* Ta2NiP in Pnma: r²SCAN mean atomic volume 14 Å3/atom
* YbHf2Ta3Ge3 in I4/mmm: r²SCAN mean atomic volume 19 Å3/atom
* Ca2PbI6 in P-31m: r2SCAN+rVV10 mean atomic volume 41 Å3/atom
* ScNbRh2 in Fm-3m: GGA-PBE mean atomic volume 17 Å3/atom